P-3m1 ZrTe2(0001) on R-3m Bi2Se3(0001) by r²SCAN+rVV10 → shortest film–substrate distance 3.79 Å, interface dipole potential step ΔV -0.10 eV
cubic ZrB12 (100) deposited on orthorhombic Cs2Se3 (010) by r²SCAN+rVV10 → shortest film–substrate distance 2.09 Å, interface dipole potential step ΔV 2.05 eV
orthorhombic Mo2C (010) deposited on tetragonal Ba2ZrO4 (110) by r²SCAN+rVV10 → shortest film–substrate distance 2.05 Å, interface dipole potential step ΔV 1.48 eV
cubic AlSb (110) deposited on trigonal GeO2 (10-11) by r²SCAN+rVV10 → shortest film–substrate distance 1.74 Å
orthorhombic NiB (010) deposited on tetragonal ZnGa2S4 (100) by r²SCAN+rVV10 → shortest film–substrate distance 1.92 Å, interface dipole potential step ΔV -0.83 eV
cubic Fe (100) deposited on monoclinic CaAl4O7 (100) by r²SCAN+rVV10 → shortest film–substrate distance 1.90 Å, interface dipole potential step ΔV 1.30 eV
Fm-3m ZrB12(100) on 4H SiC(11-20) by r²SCAN+rVV10 → shortest film–substrate distance 1.60 Å, interface dipole potential step ΔV -0.25 eV
orthorhombic V3B4 (112) deposited on rhombohedral Cs2O (0001) by r²SCAN+rVV10 → shortest film–substrate distance 3.52 Å, interface dipole potential step ΔV 3.21 eV
hexagonal TaB2 (0001) deposited on TiO2 (112) (I41/amd) by r²SCAN+rVV10 → shortest film–substrate distance 1.98 Å, interface dipole potential step ΔV -0.48 eV
orthorhombic PtSi (011) deposited on orthorhombic InGaN2 (110) [wurtzite (10-10)] by r²SCAN+rVV10 → shortest film–substrate distance 1.76 Å, interface dipole potential step ΔV 0.96 eV
Pnnm CuSe2(010) on P4/nmm LaCuOSe(100) by r²SCAN+rVV10 → shortest film–substrate distance 2.39 Å, interface dipole potential step ΔV 1.14 eV
hexagonal Ru (0001) deposited on rhombohedral MgAl2Se4 (0001) by r²SCAN+rVV10 → shortest film–substrate distance 2.57 Å, interface dipole potential step ΔV 1.59 eV
tetragonal NbGa3 (001) deposited on monoclinic Bi2Ti4O11 (100) by r²SCAN+rVV10 → shortest film–substrate distance 2.18 Å, interface dipole potential step ΔV 0.54 eV
trigonal Ta2C (10-10) deposited on trigonal La2O2S (01-11) by r²SCAN+rVV10 → shortest film–substrate distance 2.02 Å, interface dipole potential step ΔV 1.48 eV
monoclinic CuAl (001) deposited on cubic Li3NbO4 (100) by r²SCAN+rVV10 → shortest film–substrate distance 1.89 Å, interface dipole potential step ΔV 1.32 eV
cubic PrHg (111) deposited on hexagonal MoTe2 (0001) by r²SCAN+rVV10 → shortest film–substrate distance 3.12 Å, interface dipole potential step ΔV -1.57 eV